TS1 (Hf(OH)3-OHf(OH)3 + H3PO4, Hf–O cleavage, HfO2 cluster model, aq.), 3 further explicit waters, etchant at 1 mol/L, a path on which the metal first binds the new group; at this point: Hf-O forms; ωB97M-V/SMD//B3LYP-D4; WBI of the Hf–O bond to the leaving group: 0.51; Wiberg bond index of the forming Hf–O bond: 0.06
perovskite SrTiO3 with 2 Sr replaced by Na and 2 Ti by Nb in a supercell of 8 formula units, single stress-free SQS, space group P1, pseudocubic axes a ≤ b ≤ c, single-domain response at 0 K and constant strain; r2SCAN+rVV10 with PBEsol's Born charges and ε∞ (remark: this method missed its lab check; functionals give different space groups; seems to include a switch that may be irreversible; the cell is polar, so this may be a frozen ferroelectric's response; its force constants are noisier than usual; omits the quantum motion that keeps real SrTiO3 non-polar); polarization change ΔP along a under 1 MV/cm applied in the dielectrically softer sense: 28.06 μC/cm2; energy stored per unit volume at 1 MV/cm along a, in the more easily polarised sense: 9.26 J/cm³
Si-terminated HfSi(210) (lattice constants b < c < a) with adsorbed CH3CH2C; r2SCAN+rVV10//rev-vdW-DF2 (remark: the same calculation in rev-vdW-DF2 missed its lab check); reaction energy of formation from gaseous CH4 and gaseous H2: 2.41 eV
clean Ru(0001) surface, C atom (bonded to 3 H and C; one of 3 alike) of intact adsorbed tBuOH, 0.99 nm⁻² coverage; r2SCAN ΔSCF on r2SCAN+rVV10 geometries (remark: not checked against measurements); core-level C 1s binding-energy shift (relative to C bonded to 3 H and C in gaseous tBuOH, after adding the adsorbate-free surface's work function): -0.82 eV; initial-state part of the C 1s shift (relative to C bonded to 3 H and C in gaseous tBuOH, after adding the adsorbate-free surface's work function): 1.51 eV; final-state (screening) part of the C 1s shift (relative to C bonded to 3 H and C in gaseous tBuOH, after adding the adsorbate-free surface's work function): -2.33 eV
In-Ga-Zn oxide (amorphous, 10:1:1 metal atomic ratio), Zn atom (bonded to 4 O; 3.59 Å from the defect) at an O vacancy holding one H (charge -1; as H on metal; the missing O was bonded to 2 In and 1 Ga; nearest metals In at 1.6 Å, In at 2.1 Å, Ga at 2.4 Å, Zn at 3.6 Å and In at 3.9 Å); HSE06 on r2SCAN geometries (remark: such values missed their lab check; a learned potential made the glass; it may ionize in a larger cell; metals trap two of the electrons, and in HSE06 such forms are almost never as stable as charge +1); C_Q(⁶⁷Zn): -27.7 MHz
near-interfacial V_O defect with one S atom added, a-ZrO2 on a-Al2O3, at a depth of 0.1 Å in amorphous Al2O3 from interface 1; TASK (remark: one site in one model; the same calculation in HSE06 missed its lab check); (+2/0) charge transition level above the VBM of amorphous ZrO2: 1.56 eV
manganese incorporated on the nickel sublattice at the Σ5 (210) symmetric tilt grain boundary about [001] in CsCl-type NiAl, boundary loaded with 2.73 solute atoms per nm²; LDA + Landauer transport (remark: the same calculation in r2SCAN missed its lab check on pure metals' clean boundaries; what a magnetic solute adds depends strongly on the functional; may not be converged); specific resistance, ↑ spin channel only: 1.47 fΩ m²; spin-down resistance-area product: 2.91 fΩ m²
SiH2Cl2* ⟶ SiHCl2* + H* on a 5.1 nm⁻² F-precovered, Si-terminated IrSi(011) surface (b < a < c), lateral cell area: 1.57 nm²; rev-vdW-DF2 (remark: not checked against measurements; it may split as it lands); energy of reaction with all species adsorbed separately: -1.34 eV
aqueous cleavage of the Ge-Ge bond of Ge(OGeH3)(GeH3)2-GeH3 (a cluster model of germanium under its native oxide) by water, microsolvated by 3 additional waters, in pure water, associative channel; PBE0-D3(BJ)/SMD//B3LYP-D4 (remark: this method missed its lab check); complexation free energy at 25 °C (reactant complex minus separated reactants): 7.0 kJ/mol; ΔG for forming the first intermediate, an adduct, from the separate reactants at 25 °C: 127.1 kJ/mol; Gibbs free energy ΔG at 25 °C of the second transition state, in which the Ge–Ge bond breaks, referenced to infinitely separated reactants: 139.0 kJ/mol; G(INT2) − G(separated reactants) at 25 °C (bond broken, new group on the center): 130.6 kJ/mol; ΔG of the product complex vs. separated reactants (25 °C): 26.0 kJ/mol
polar orthorhombic (Pca21) Hf0.5Zr0.5O2 with Mg on 6.25% of the cation sites and compensating vacancies on 3.12% of the O sites, (111) film at -2% biaxial strain, one quasi-random Hf15Zr15Mg2O62 cell, uniform polarization reversal through the tetragonal structure; r2SCAN+rVV10 (remark: the tetragonal structure is distorted); average anion displacement relative to the cations: 0.474 Å; mean effective charge of an anion over its switching displacement: -1.97 e
MoO2(acac)2 adsorbed on Mo(110) precovered with 5.7 CH3 per nm², 1.75 nm² cell, acac: acetylacetonate; rev-vdW-DF2; minimum Mo-Mo bond length between adsorbate and surface: 2.61 Å; d(C_ads–Mo_surf), shortest: 2.24 Å; d(H_ads–Mo_surf), shortest: 2.14 Å; d(O_ads–Mo_surf), shortest: 2.05 Å; length of the longest C-C bond within the adsorbed species: 1.54 Å; r_max(Mo–O), adsorbate-internal bonds: 2.22 Å
O vacancy near the interface of SiO2 on the (0001) and (000-1) faces of 4H-SiC, 3.1 Å into the a-SiO2 from interface 1, (0001) Si face of 4H-SiC in contact with SiO2; HISS (remark: one site in one model; a metastable level in HSE06; the same calculation in HSE06 missed its lab check); thermodynamic transition level ε(+2/+1) relative to the 4H-SiC valence band maximum: 1.47 eV; thermodynamic transition level ε(+1/0) relative to the 4H-SiC valence band maximum: 0.53 eV
Ni [Fm-3m], Si on Ni's site next to a vacancy of Ni, in the lowest form on its migration path; RPBE (remark: a rival form or path lies close; this method missed its lab check); lowest eigenvalue of the elastic dipole tensor (positive for lattice expansion): -5.9 eV; median of the three elastic dipole tensor eigenvalues (positive when the crystal tends to expand): -5.1 eV; largest principal value of the elastic dipole tensor (positive for lattice expansion): -4.9 eV
supported silver cluster of 6 atoms on uncovered CoSi2(111) (Si-Co-Si trilayer-terminated), unreacted adsorbed state; r2SCAN+rVV10 (remark: this method missed its lab check); flat-lying to heaped or upright conversion energy: 0.48 eV
ordered Hf0.5Zr0.5O2 [Pc, no. 7], W substituting for Hf next to N substituting for O, polar orthorhombic phase, Hf and Zr in alternate (001) planes, charge 0, spin 1/2, on the O site with 2 Hf and 1 Zr at a mean 2.11 Å, about C1 symmetry, nucleus: O with 1 W at 1.99 Å and 2 Zr at 2.06 to 2.20 Å, 1.99 Å from the atom with the most spin; HSE06 hybrid DFT; smallest-magnitude principal value of the ¹⁷O hyperfine tensor: 5.92 MHz; intermediate-magnitude principal value of the ¹⁷O hyperfine tensor: 8.46 MHz; oxygen-17 hyperfine interaction tensor eigenvalue farthest from zero: -12.7 MHz; A_iso^core(¹⁷O): 3.34 MHz
amorphous InGaZnO4 (cooled at 270 K/ps), O atom (neighbours Zn at 1.87 Å (which has 3 O), Ga at 1.94 Å (5 O), In at 2.18 Å (6 O), Ga at 2.20 Å (5 O); 2.79 Å from the defect) at an O vacancy (charge +2; the missing O was bonded to 1 Ga and 2 Zn; nearest metals Zn at 2.2 Å, Zn at 2.4 Å, Ga at 2.5 Å, Ga at 2.7 Å and Ga at 2.7 Å), 1 eV broadening, energy scale calibrated to ZnO's measured peak; LAK with a full core hole on r2SCAN geometries (remark: such values missed their lab check; a learned potential made the glass; includes a lasting rearrangement of the glass); O K-edge absorption onset at a cross section of 0.25 Mb: 532.15 eV; normalized first moment of the O K-edge XAS spectrum over 528–548 eV: 538.39 eV; energy position of peak 1 of 2 in the O K-edge X-ray absorption near-edge structure: 534.9 eV; O K-edge photoabsorption peak location (no. 2 of 2): 542.0 eV
otherwise H-covered Si(110), band of the bend of SiH bonded to three Si (4 modes per cell) beside the reacting site before the step AsH3(g) → AsH2* + H* (at two bonded surface atoms (bare Si and bare Si)), 1.3 nm² cell; r2SCAN+rVV10; lowest harmonic frequency in the band: 617 1/cm; highest harmonic frequency in the band: 636 1/cm
cubic Sc2O3, Ca substituting for Sc, Wyckoff 8a site, 6-fold coordinated by O, mean neighbour distance 2.12 Å; r2SCAN with HSE06 band edges + a polaron self-interaction correction (remark: a charge may not be stable; this method missed its lab check on levels); no-phonon line energy for electron trapping by the defect in charge state 0: 4.81 eV; dFC (electron capture, initial charge state 0): 1.06 eV; average vibrational quantum for electron capture by a centre of charge 0: 59 meV; lower limit on the Huang–Rhys factor for electron capture by a center of charge 0: 18.0; classical electron capture barrier ΔEb (initial charge 0): 3.33 eV; FWHM at room temperature of the luminescence from electron capture by a centre of charge 0: 0.65 eV
clean Pt(111) surface, band of the antisymmetric Mo-Cl stretch of Cl bonded to Mo (one mode per cell) at the reacting site after the step MoO2Cl2 → MoOCl2* + O*, A_cell = 1.1 nm²; r2SCAN+rVV10 (remark: the product may have lower forms); mean bond length ⟨r⟩ of the stretching bonds: 2.275 Å; Cartesian IFC between the bonded atoms in the bond direction: 11.7 eV/Å²
WC [P-6m2], WC-type structure, in biaxial tension in (11-20), equal strains in the plane, free along its normal; DFT (PBEsol) (remark: past the first instability in r2SCAN); average in-plane true stress at 12% biaxial strain: 67.7 GPa; average in-plane true stress at 14% biaxial strain: 69.8 GPa; average in-plane true stress at 16% biaxial strain: 69.2 GPa; average in-plane true stress at 18% biaxial strain: 53.8 GPa
GaN, Zn substituting for Ga next to Fe substituting for Ga, overall spin moment 4 μB when the defect charge is 0, 5 μB when it is -1, metastable arrangement when it is 0; HSE06 hybrid DFT (remark: such values missed their lab check); FWHM at 0 K of the luminescence from electron capture by a centre of charge 0: 0.40 eV
β-Si3N4(0001) with 6.0 NH2 and 6.0 NH per nm², C atom (in C8H21N3Ta; bonded to 3 H and C; one of 5 alike) of the adsorbed product of the step N-Ta(NtBu)(NEt2)2* + NH3 → N-Ta(NtBu)(NH2)(NEt2)* + HNEt2 (earlier: Ta(NtBu)(NEt2)3 binds at N-H and loses NEt2 as HNEt2), coverage 0.67 per nm²; r2SCAN ΔSCF on r2SCAN+rVV10 geometries (remark: its lab check passed, but had no case like this; the product may have lower forms); C 1s BE (vs. E_vac of the adsorbate-free surface, one-point calibration to experiment): 289.01 eV
bixbyite In2O3 [Ia-3], Co on In's site, charge -1, spin 3/2, on the In site with 6 O at a mean 2.19 Å, about C2 symmetry, nucleus: In with 6 O at 2.16 to 2.21 Å, 3.78 Å from the atom with the most spin, mean of 2 alike; PBEsol on HSE06 geometries (remark: rough, as it's sensitive to the k-mesh; the isotropic part lacks core polarization); A_iso(¹¹⁵In): 4.20 MHz; anisotropic ¹¹⁵In hyperfine interaction constant b (A∥ = a + 2b): 0.79 MHz
orthorhombic Al6Re [Cmcm, no. 63], Re vacancy next to interstitial O; DFT (PBEsol) (remark: not checked against measurements; probably only metastable against splitting into two defects); formation energy relative to the most stable O site in the extreme Al-rich limit, where a native defect has zero formation energy: 0.37 eV; formation energy relative to the most stable O site in the extreme Re-rich limit, where a native defect has zero formation energy: 2.96 eV; formation energy above that of the most favorable O site, for chemical potentials at the middle of their allowed range: 1.66 eV